According to HSE06, CoSi(BO3)2 (R-3) has a sizes of the largest moments within atomic spheres (Co) of 2.67 μB. According to HSE06, LiBi2PtO6 (P21/c, no. 14) has a sizes of the largest moments within atomic spheres (O) of 0.21 μB and a sizes of the largest moments within atomic spheres (Pt) of 0.15 μB. At the HSE06 level, ZnNi2SbO6 (R3) shows a sizes of the largest moments within atomic spheres (Ni) of 1.68 μB and a sizes of the largest moments within atomic spheres (O) of 0.11 μB. At the HSE06 level, CeAl(BO3)2 (R-3, no. 148) shows a sizes of the largest moments within atomic spheres (Ce) of 0.95 μB. At the HSE06 level, CsPtNpO6 (Imma, no. 74) shows a sizes of the largest moments within atomic spheres (Np) of 1.01 μB, a sizes of the largest moments within atomic spheres (O) of 0.52 μB and a sizes of the largest moments within atomic spheres (Pt) of 0.22 μB. According to HSE06, PaHfMoO6 (P-31c, no. 163) has a sizes of the largest moments within atomic spheres (Mo) of 1.84 μB. According to HSE06, Mg14CoCrO16 (P4/mmm, no. 123) has a sizes of the largest moments within atomic spheres (Cr) of 2.89 μB and a sizes of the largest moments within atomic spheres (Co) of 2.28 μB. According to HSE06, Cs2MoI2Cl4 (I4/mmm, no. 139) has a sizes of the largest moments within atomic spheres (Mo) of 1.38 μB. At the HSE06 level, NiFeO(PO4) (Pnma, no. 62) shows a sizes of the largest moments within atomic spheres (Fe) of 3.94 μB and a sizes of the largest moments within atomic spheres (Ni) of 1.72 μB. At the HSE06 level, Li6CuCl8 (I4/mmm, no. 139) shows a sizes of the largest moments within atomic spheres (Cu) of 0.70 μB. According to HSE06, Tb2CuB8O16 (P21/c, no. 14) (remark: 4f moments left out) has a sizes of the largest moments within atomic spheres (Cu) of 0.78 μB. According to HSE06, Rb4Cu3Cl10 (I4/mmm, no. 139) has a sizes of the largest moments within atomic spheres (Cu) of 0.70 μB. According to HSE06, MnInIBr2 (P21/m, no. 11) has a sizes of the largest moments within atomic spheres (Mn) of 4.43 μB. According to HSE06, Ra2NiTaO6 (Fm-3m, no. 225) has a sizes of the largest moments within atomic spheres (Ni) of 1.52 μB and a sizes of the largest moments within atomic spheres (O) of 0.10 μB. At the HSE06 level, Mo2P4O15 (P21/c, no. 14) shows a sizes of the largest moments within atomic spheres (Mo) of 0.41 μB. According to HSE06, K2Mn(CO3)2 (R-3m, no. 166) has a sizes of the largest moments within atomic spheres (Mn) of 4.31 μB. According to HSE06, PbInVCl6 (P312, no. 149) has a sizes of the largest moments within atomic spheres (V) of 1.76 μB. According to HSE06, CuNiFeF6 (P42nm, no. 102) has a sizes of the largest moments within atomic spheres (Fe) of 3.47 μB, a sizes of the largest moments within atomic spheres (Ni) of 1.75 μB and a sizes of the largest moments within atomic spheres (Cu) of 0.82 μB. At the HSE06 level, BaPb2MnCl8 (P2/m, no. 10) shows a sizes of the largest moments within atomic spheres (Mn) of 4.51 μB. According to HSE06, LiV2(PO4)3 (P21/c, no. 14) has a sizes of the largest moments within atomic spheres (V) of 0.80 μB. According to HSE06, Au3O2(CO3)2 (P21/c) has a sizes of the largest moments within atomic spheres (Au) of 0.26 μB. At the HSE06 level, Na2CeYO4 (P2/m, no. 10) shows a sizes of the largest moments within atomic spheres (Ce) of 0.92 μB. According to HSE06, Li4Mn3SnO8 (C2/m, no. 12) has a sizes of the largest moments within atomic spheres (Mn) of 4.21 μB and a sizes of the largest moments within atomic spheres (O) of 0.12 μB. According to HSE06, Sr2LaUO6 (P21/c, no. 14) has a sizes of the largest moments within atomic spheres (U) of 0.88 μB.